- MoRh2 in Pnma, Pt substituting for Rh (site 1 of 2), 1 in 16: r²SCAN+rVV10 substitution energy -0.18 eV
- hexagonal WC in #187, substitutional Re on the W site (Re_{W}), 1 in 18: vdW-DF-cx (remark: doubtful: it includes the strain energy of another functional's geometry) substitution energy 0.21 eV